First-principles data

silicon-I, substitutional Au dopant adjacent to a substitutional Ge dopant, charge 0, spin 3/2, about C3v symmetry, nucleus: Au with 3 Si at 2.42 Å and 1 Ge at 2.52 Å, part of the defect and with the most spin / DFT-HSE06 (remark: transition-metal guests' couplings missed their lab check; the ground state is unsure; the orbital term is left out, and may be large) / ¹⁹⁷Au principal hyperfine coupling constant of smallest magnitude: -41.7 MHz / A(¹⁹⁷Au) principal value (second largest in magnitude): -41.7 MHz / ¹⁹⁷Au principal hyperfine coupling constant of largest magnitude: -44.2 MHz / core-polarization contribution to the isotropic ¹⁹⁷Au hyperfine coupling: -4.28 MHz
fourth transition state in the aqueous cleavage of the B-N bond of B(NH2)(OH)-NHB(NH2)2 (a cluster model of boron nitride) by water, 3 further explicit waters, in pure water, associative path; at this point: H transfer / ωB97M-V/SMD//B3LYP-D4 / Wiberg bond order between the central B and the leaving N: 0.56 / intrinsic atomic orbital partial charge on the central boron atom: 0.85 e / IAO-derived partial atomic charge on the N being displaced: -0.73 e
ordered Hf0.5Zr0.5O2 in Pc, Zr-site La adjacent to Hf-site W, polar orthorhombic phase, Hf and Zr in alternate (001) planes, charge -2, spin 3/2, about C1 symmetry, nucleus: Zr with 7 O at 2.05 to 2.22 Å, 3.48 Å from the atom with the most spin / DFT-HSE06 (remark: hardly checked against measurements for such a metal; the isotropic part is numerically unsure by about 3 MHz; the isotropic part lacks core polarization) / ⁹¹Zr Fermi contact term A_iso: -4.84 MHz
indium zinc oxide (amorphous, 2 In per 1 Zn), O atom (neighbours Zn at 1.96 Å (which has 4 O), In at 2.18 Å (5 O), In at 2.19 Å (6 O), In at 2.20 Å (5 O); 2.42 Å from the defect) at an O vacancy (charge +2; the missing O was bonded to 2 In and 2 Zn; nearest metals Zn at 2.1 Å, In at 2.4 Å, Zn at 2.5 Å, In at 2.7 Å and In at 3.2 Å), 1 eV broadening, energy scale calibrated to ZnO's measured peak / r²SCAN with half a core hole (remark: not checked against measurements; a learned potential made the glass) / peak absorption cross section at the oxygen K edge (1st peak out of 4): 0.85 Mb / O K-edge XAS peak cross-section (peak 2 of 4): 0.90 Mb / O K-edge XANES intensity at the top of peak 3 of 4 (as a cross section): 1.01 Mb / O K-edge NEXAFS peak height (absolute cross section, 4th of 4 peaks): 0.59 Mb
solid Zr(C20H29)(C7H7) (C20H29 has SMILES c1c(C2CCCC2)c[c-](C2CCCC2)c1C1CCCC1, C7H7 has SMILES C1=CC=C[CH-]C=C1), molecular crystal, space group Pna21, 8 formula units per primitive cell, an ordered model of a disordered crystal / rev-vdW-DF2 / density ρ: 1.409 g/cm³ / shortest of the three unit-cell edge lengths: 11.191 Å / second-shortest cell length: 18.505 Å / max(a, b, c): 20.569 Å
H_fcc/Ru(0001) at θ_H = 1, surface Ru atom (bonded to 4 H and 9 Ru, and to Si of the adsorbate; 0.3 Å above the adsorbate-free surface's top heavy atom; one of 2 alike) beside intact adsorbed SiH2(NHtBu)2, coverage 0.63 per nm² / PBEsol ΔSCF on r²SCAN+rVV10 geometries (remark: its lab check passed, but had no case like this; at best metastable, as a reacted form is lower) / E_B(Ru 3d5/2) (E_F = 0, calibrated to one experimental line): 279.90 eV / E_B(Ru 3d5/2) − E_B(substrate Ru 3d5/2): -0.09 eV
monoclinic ZrO2 in P21/c, Ge on Zr's site next to Sr on Zr's site, charge -1, spin 1/2, about C1 symmetry, nucleus: O with 3 Zr at 2.05 to 2.18 Å, 2.72 Å from the atom with the most spin / r²SCAN on HSE06 geometries (remark: this charge is never the stable one; the sign means little, as η is near 1) / nuclear quadrupole coupling constant of ¹⁷O: -0.53 MHz
adsorbate-free Mo (110) facet, O atom (bonded to C and Hf) of intact adsorbed Hf(OtBu)4, coverage 0.65 per nm² / RPBE ΔSCF on r²SCAN+rVV10 geometries (remark: not checked against measurements) / core-level O 1s binding-energy shift (relative to O bonded to C and Hf in gaseous Hf(OtBu)4, after adding the adsorbate-free surface's work function): -0.58 eV
metathesis reaction TaH(CH3O)4 + BH3 → TaH2(CH3O)3 + BH2OCH3 in the gas phase / ωB97X-D3(BJ) / d(Ta-O) for the reacting bond of reactant 1: 1.91 Å / Mayer bond index for the Ta-O bond that reacts in the first reactant: 1.06 / Hirshfeld partial charge on the Ta atom of the first reactant: 0.78 e / r(B-H) for the reacting bond of reactant 2: 1.20 Å / B-H Mayer BO (reacting bond, reactant 2): 0.98 / boron partial charge in reactant 2 (Hirshfeld scheme): 0.18 e
bare tetragonal W2N(001), of the β-Mo2N type, ordered monolayer of the thiol C12H26S (R-SH → RS* + ½ H2, R = dodecyl), 3.64 molecules per nm², 2 per cell / r²SCAN+rVV10 on rev-vdW-DF2 geometries (remark: not checked against measurements; the uncoated surface has a lower, rebuilt form) / ΔE_rxn per molecule (vs uncoated surface + gas, negative if favourable): -3.38 eV
pristine (110) face of RuAl, ordered monolayer of the amine C18H39N (R-NH2 → RNH2*, R = octadecyl), 5.32 molecules per nm², 2 per cell / r²SCAN+rVV10 on rev-vdW-DF2 geometries (remark: this kind of calculation missed its lab check; r2SCAN+rVV10's magnetism here may be an artefact; such changes were mostly too negative; its size may be too small, as electrons may leak into the layer) / work function shift relative to the uncoated surface: -3.29 eV
InGaZnO4 (R3m) with [H_O] = 4.9×10²⁰ cm⁻³ (1% of all O sites), crystal with Ga and Zn in separate layers, periodic array of neutral dopants, site beside 1 Ga and 3 Zn, at the undoped r2SCAN lattice, no spin-orbit coupling / TASK on r²SCAN geometries (remark: the same calculation in HSE06 missed its lab check) / optical effective mass along the c axis (undoped host, rigid bands, same electron concentration): 0.376 m₀ / optical effective mass normal to c of the undoped host at the same electron density in the rigid-band approximation: 0.366 m₀
hydroxylated wurtzite ZnO(0001), with 5.6 bridging OH per nm², C atom (in CH4GaO; bonded to 3 H and Ga) of the adsorbed product of the step O-GaMe2* + H2O → O-GaMe(OH)* + CH4 (earlier: GaMe3 binds at O-H and loses Me as CH4), coverage 0.92 per nm² / HSE06 ΔSCF on r²SCAN+rVV10 geometries (remark: its lab check passed, but had no case like this; the slab has an unscreened polarization field; the slab's own field lowers the top's lines by roughly 0.2 eV against the substrate's; the product may have lower forms) / E_B(C 1s) (adsorbate-free surface E_vac = 0, calibrated to one experimental line): 287.57 eV
(V_O + 2H) defect near the interface of HfO2 with the Si(001) substrate, 6.5 Å into the amorphous HfO2 from interface 1, the upper (001) face of Si against HfO2 / TASK (remark: one site in one model; the same calculation in HSE06 missed its lab check) / defect level (+2/0) above E_V of silicon: 0.74 eV
the reaction Al(CH3)3Cl* → Al(CH3)2Cl* + CH3* on Rh(100) / rev-vdW-DF2 (remark: this method puts whole depositions too far uphill) / ΔE_rxn (species adsorbed separately): -1.42 eV
gas-phase dissociative ionization e⁻ + Ti(OMe)4(OMe2) → Ti(OMe)4 + Me2O⁺ + 2 e⁻ / B2GP-PLYP-D3(BJ)//ωB97X-D3(BJ) (remark: not checked against measurements) / 0 K thermochemical threshold energy: 10.21 eV
indium zinc oxide (amorphous, 1 In per 5 Zn), Zn atom (bonded to 4 O; to 5 O without the defect; 2.52 Å from the defect) at interstitial H (charge -1; as a hydroxyl; nearest metals Zn at 2.0 Å, Zn at 2.3 Å, Zn at 2.5 Å, Zn at 2.5 Å and Zn at 2.8 Å) / LAK on r²SCAN geometries (remark: such values missed their lab check; a learned potential made the glass; it may ionize in a larger cell; metals trap two of the electrons, and in HSE06 such forms are almost never as stable as charge +1) / ⁶⁷Zn C_Q: 23.2 MHz
4H-silicon carbide in P63mc, Si-site Ga adjacent to Si-site Mg, 4H polytype, charge 0, Cs symmetry, local vibrational mode: the 3rd highest of 3, mostly of atoms other than the defect's Mg, in a phonon gap / HSE06 at r²SCAN's lattice (remark: its lab check passed, but had no case like this) / harmonic wavenumber: 643 1/cm
amorphous SiO2 capped with amorphous Al2O3, Al atom (bonded to 1 H at 1.69 Å and 4 O at 1.82 to 1.92 Å; bonded to the added H; 0.3 Å into the amorphous Al2O3 from the interface) at an O vacancy with added 2 H (charge +2; 1.8 Å into the amorphous Al2O3 from the interface) in a stack / r²SCAN ΔSCF on HSE06 geometries (remark: atoms' shifts narrowly missed their lab check; one small model of the interface; includes a wider rearrangement of the stack; the frozen core made Al's shifts 12% off in test molecules) / Al 2p core-level shift relative to the same atom in the defect-free structure: 1.59 eV
fluorinated monoclinic HfO2(-111), with 18.3 F per nm², intact adsorbed CHF3, coverage 0.76 per nm² / r²SCAN on r²SCAN+rVV10 geometries (remark: the surface is metastable, as it has a lower form) / adsorbate-induced vacuum level shift relative to the adsorbate-free surface: -0.27 eV
the reaction Mo(N(CH3)2)* → Mo(CH3NCH2)* + H* on Mo/Si-terminated tetragonal MoSi2(110) / r²SCAN+rVV10//rev-vdW-DF2 (remark: this method puts whole depositions too far uphill) / ΔE_rxn (species adsorbed separately): 0.34 eV
Zn0.67Mg0.33O with 2.08% cation-site Zr doping compensated by 2.08% cation-site vacancies in the layered-hexagonal (h-BN-type) phase, layers held planar, stress-free, one quasi-random Zn30Mg16ZrO48 cell / r²SCAN+rVV10 (remark: not checked against measurements) / total energy difference with respect to the wurtzite phase: 18.3 meV per formula unit
polar orthorhombic (Pca21) ZrO2 with Ce on 6.25% of the cation sites, clamped to the polar phase's (111) plane at +1% biaxial strain, in its own lowest orientation, one quasi-random Zr30Ce2O64 cell / DFT-PBEsol (remark: not checked against measurements) / energy relative to the polar o-phase (Pca2_1) film: 0.0 meV per formula unit
amorphous In-Ga-Zn-O (In:Ga:Zn = 1:4:1), In atom (with a share of the trapped electrons; neighbours O at 2.15, 2.18, 2.22 and 2.24 Å; nearest metal Zn at 2.84 Å; 1.71 Å from the defect) at an O vacancy (charge 0; the missing O was bonded to 1 In, 1 Ga and 2 Zn; nearest metals Zn at 1.7 Å, In at 1.7 Å, Zn at 1.8 Å, Ga at 2.4 Å and Ga at 3.6 Å) / DFT-r2SCAN (remark: a learned potential made the glass) / increase in s-electron count within the atomic sphere relative to the same atom without the defect: 0.10